orthorhombic Cl3Li2Tl (space group Immm); DFT-PBEsol; computed minimum direct energy gap 3.747 eV
tetragonal AuIr2Ta2 (space group P4/mbm), point defect Ir_Ta^0, 30 atoms per supercell; DFT-r2SCAN; density of states N(E) averaged over approximately E_F ± 0.4 eV 0.531 states/eV per atom